triclinic BiInK₂I₄Br₂ (space group P1) | DFT-PBEsol | bulk modulus: 14 GPa
tetragonal Zn₂MgS₂Se (space group I-4m2) | mBJ | hole mass (harmonic mean over directions): 0.648 m_e
ScTa2 (space group Fd-3m) | DFT-PBEsol | calculated band gap: 0.0 eV
rhombohedral InLuB₂O₆ (space group R-3) | PET-OMAD-S (machine-learned potential) | elastic constant C44: 53.52 GPa | Poisson's ratio (Hill average): 0.320 | longitudinal speed of sound in a polycrystal: 5.854 km/s | transverse speed of sound in a polycrystal: 3.015 km/s | elastic Debye temperature: 451.6 K
trigonal CTiV (space group P-3m1), 4/4 superlattice | DFT (r2SCAN) | volume: 12 Å³/atom
tetragonal Sn₈CoFe₃ (space group P422) | BEEF-vdW | energy of formation: 0.1 eV/atom
tetragonal CrV₄ (space group I4/m) | PET-OMat-S (machine-learned potential) | volume: 13 Å³/atom
SrCaTe2 (space group R-3m) | DFT (r2SCAN) | lattice constant a: 4.631 Å | lattice constant c: 22.70 Å | density: 4.524 g/cm³ | mean distance to the nearest neighbour: 3.249 Å
3R-tantalum diselenide | HSEsol | density of states within about 0.2 eV of the Fermi level: 0.639 states/eV per atom | mean Fermi velocity: 3.345 10⁵ m/s
tetragonal InIr₂Ti (space group I4/mmm) | DFT-PBEsol | density of states within about 0.2 eV of the Fermi level: 0.287 states/eV per atom | mean Fermi velocity: 6.988 10⁵ m/s | shear modulus (Hill average): 100.5 GPa | Young's modulus (Hill average): 263.6 GPa | elastic constant C11: 321.4 GPa | elastic constant C12: 179.1 GPa
tetragonal InAlZnTi₃ (space group I4/mmm) | r2SCAN+SOC (remark: doubtful: it includes the strain energy of another functional's geometry) | energy of mixing from Ti3ZnAl2 and Ti3ZnIn2 in the P4/mmm structure: 12.72 meV/atom
rhombohedral CSi₉ (space group R3m) | DFT-PBEsol | elastic Debye temperature: 616.3 K
cubic GaCoIrSc (space group F-43m) | DFT-PBEsol | elastic constant C44: 101.5 GPa | Drude plasma energy (mean over directions): 2.473 eV | resistivity times mean free path, ρλ (mean over directions): 43.75 10⁻¹⁶ Ω m² | Poisson's ratio (Hill average): 0.299 | longitudinal speed of sound in a polycrystal: 5.280 km/s | transverse speed of sound in a polycrystal: 2.825 km/s
LaSn2Ge2 (space group P-3m1) | DFT (r2SCAN) | energy of formation: -0.3 eV/atom
hexagonal CdBaOPo (space group P6₃mc) | r2SCAN+D3(BJ)-ATM | hole mass (harmonic mean over directions): 0.260 m_e
monoclinic SnCa₂GeSe₄ (space group P2/m), under biaxial strain of -2.25% in the (001) plane | hybrid DFT (HSE06) | volume: 25 Å³/atom
monoclinic SiO₂ (silica) (space group C2), under biaxial strain of -2.4% in the (010) plane | hybrid DFT (HSE06) | calculated band gap: 7.6 eV; vs lab value: unstrained SiO2 (amorphous, fused silica): band gap 9.0 eV (298 K)
LaIn2BiTe4 (space group P2/m), +2.4% biaxial strain in the (001) plane | DFT (LDA) | lowest optical phonon at the zone centre (negative if imaginary): 17.56 cm⁻¹
orthorhombic MoTaNb₂ (space group Pmmm) | DFT (r2SCAN) | transverse speed of sound in a polycrystal: 1.984 km/s | elastic Debye temperature: 258.4 K
ScSbMn2O6 (space group R3) | DFT-PBEsol (remark: not the ground state; without LO-TO splitting) | top optical phonon: 676 cm-1
CaYTeSe (space group R3m) | DFT (r2SCAN) | resistivity from phonons at 300 K (in the basal plane): 37.67 μΩ cm | resistivity from phonons at 300 K (along c): 57.57 μΩ cm | electron-phonon coupling constant λ: 0.445 | electrons' mean free path at 300 K: 5.132 nm
hexagonal InCuLa (space group P6₃/mmc) | hybrid DFT (HSE06) | calculated band gap: 0.0 eV
monoclinic NbW (space group P2₁/m) | hybrid DFT (HSE06) | volume: 17 Å³/atom
monoclinic Zn₂TiZr₃N₂ (space group Pm) | DFT (r2SCAN) | volume: 15 Å³/atom